Computed values

Compound & Space group & Functional & Result \\
\hline
ordered PbSe$_{0.375}$Te$_{0.25}$S$_{0.375}$ & P2/m, monoclinic & r2SCAN meta-GGA & mean distance from Te to its 6 nearest neighbours 3.146 Å; mean distance from S to its 6 nearest neighbours 3.091 Å \\
ordered Sr$_4$Te$_{2.5}$Se$_{0.5}$ & C2/m, monoclinic & r2SCAN meta-GGA & mean distance from Te to its 6 nearest neighbours 3.324 Å; mean distance from Se to its 6 nearest neighbours 3.205 Å \\
ordered Tl$_2$S$_{0.5}$Te$_{0.25}$Se$_{0.25}$ & P-1, triclinic & DFT (PBEsol) & mean distance from Te to its 6 nearest neighbours 3.150 Å \\
Na$_2$AlScTeSe$_3$ & C2/m, monoclinic & HSE06 hybrid DFT & mean distance from Te to its 6 nearest neighbours 2.884 Å; mean distance from Se to its 6 nearest neighbours 2.894 Å \\
ordered Pb$_4$SnS$_4$Te$_{0.5}$Se$_{0.5}$ & Amm2, orthorhombic & HSE06 hybrid DFT & mean distance from Te to its 6 nearest neighbours 3.200 Å \\